Simulation summary

Formula; Symmetry; Case; Theory; Remark; Result; measured
CrRh2; #194; -; PBEsol+SOC; -; density of states within about 0.2 eV of the Fermi energy 0.802 states/eV per atom; -
TaPt; Cmcm; -; HSE; -; "density of states within about 0.2 eV of the Fermi energy 0.508 states/eV per atom; mean carrier speed at the Fermi energy 4.300 10⁵ m/s; polycrystalline shear modulus in the Voigt-Reuss-Hill approximation 77.45 GPa; Hill Young's modulus EH 211.1 GPa; Poisson's ratio from the Hill-averaged bulk and shear moduli 0.362; aggregate compressional wave velocity VP 4.361 km s⁻¹"; -
WIr3; #221; -; GGA-PBEsol; -; "density of states within about 0.2 eV of the Fermi energy 0.691 states/eV per atom; mean carrier speed at the Fermi energy 4.674 10⁵ m/s; Drude ħω_p (rms average over x, y and z) 5.890 eV; direction-averaged ρλ 8.187 10⁻¹⁶ Ω m²"; -
CoNi2; #139; biaxially strained by +1% in the (001) plane, cell otherwise fixed; optB88-vdW; -; "density of states within about 0.2 eV of the Fermi energy 1.082 states/eV per atom; mean carrier speed at the Fermi energy 3.156 10⁵ m/s; spin polarization near EF -70.85 %; maximum local spin moment 1.703 Bohr magnetons; strain energy 2.899 meV per atom; mean biaxial stress (tension positive) 4.357 GPa"; -
fluorite-type PtIn2; -; uniaxial strain ∥ [110]: +1.5%; HSE; -; "density of states within about 0.2 eV of the Fermi energy 0.332 states/eV per atom; mean carrier speed at the Fermi energy 13.10 10⁵ m/s; strain energy 1.743 meV per atom; uniaxial stress (+ tensile, − compressive) 1.774 GPa"; -
ScPd2Au; #123; -; MS2; -; "density of states within about 0.2 eV of the Fermi energy 0.177 states/eV per atom; mean carrier speed at the Fermi energy 4.261 10⁵ m/s"; -
ordered Ca0.2Sr0.8; #166; -; GGA-PBEsol; -; "density of states within about 0.2 eV of the Fermi energy 1.244 states/eV per atom; polycrystalline shear modulus in the Voigt-Reuss-Hill approximation 6.97 GPa; Hill Young's modulus EH 17.83 GPa; C11 29.25 GPa; C12 7.83 GPa; C13 2.92 GPa"; -
VIr3; P63/mmc; -; HSE; -; density of states within about 0.2 eV of the Fermi energy 0.302 states/eV per atom; -
WPt2; #71; uniaxial strain ∥ [100]: -1.5%; HSE; -; "density of states within about 0.2 eV of the Fermi energy 0.431 states/eV per atom; mean carrier speed at the Fermi energy 6.965 10⁵ m/s"; -
Ti2WGe2Si4; #21; -; HSE; -; density of states within about 0.2 eV of the Fermi energy 0.222 states/eV per atom; -
ScPtCuIn; #216; cell parameters taken from ScPtPdIn; r²SCAN; -; "density of states within about 0.2 eV of the Fermi energy 0.493 states/eV per atom; mean carrier speed at the Fermi energy 5.963 10⁵ m/s; Drude ħω_p (rms average over x, y and z) 5.267 eV; direction-averaged ρλ 11.28 10⁻¹⁶ Ω m²"; -
LiBeSb; P4/nmm; -; DFT-LDA; -; density of states within about 0.2 eV of the Fermi energy 0.269 states/eV per atom; -
TaRh4Al5; #123; cell parameters taken from TaNi4Al5; HISS+SOC; -; density of states within about 0.2 eV of the Fermi energy 0.213 states/eV per atom; -
Nb2V3Fe; #166; ε_biax = -1.5% in the (0001) plane; MS1; -; "density of states within about 0.2 eV of the Fermi energy 0.852 states/eV per atom; strain energy 5.055 meV per atom; mean biaxial stress (tension positive) -3.799 GPa"; -
Au3In; I4/mmm; -; r²SCAN+SOC; -; density of states within about 0.2 eV of the Fermi energy 0.295 states/eV per atom; -
B2 MnPd; -; ε_biax = -2.4% in the (001) plane; r²SCAN+SOC; not the ground state; "density of states within about 0.2 eV of the Fermi energy 0.363 states/eV per atom; maximum local spin moment 4.162 Bohr magnetons; largest magnitude of the atomic orbital moment μL 0.028 Bohr magnetons"; unstrained MnPd (CuAuI type, P4/mmm): ordered moment 4.4 μB (for Mn, 298 K, neutron diffraction)